Calculated properties

Ru(EtCp)2 adsorbed on bare β-Mo2N(001), coverage 0.69 per nm², intact; r²SCAN+rVV10 (remark: partly dissociated, with a bond stretched by over 18%; the surface is metastable, as it has a lower form); largest change in C-C bond length on adsorption: 0.057 Å
NiCp2 adsorbed on bare C54-TiSi2(001), molecular adsorption, coverage 0.64 nm⁻²; r²SCAN+rVV10 (remark: partly dissociated, with a bond stretched by over 18%; the thin slab distorts; the surface is metastable, as it has a lower form; a bond of the surface opens); largest change in C-C bond length on adsorption: -0.015 Å